Calculated properties

According to r²SCAN, against HSE06's band edges, the O vacancy in SnHf₃O₈ (Cmmm) has an O vacancy donor level below the CBM of 2.02 eV and an energy separation between the deepest defect level and the nearest band edge of 2.02 eV. According to r²SCAN, against HSE06's band edges, the O vacancy in Ta₂SrO₆ (P-31m) has an O vacancy donor level below the CBM of 1.87 eV, an acceptor ionization energy of 5.12 eV and an energy separation between the deepest defect level and the nearest band edge of 2.01 eV.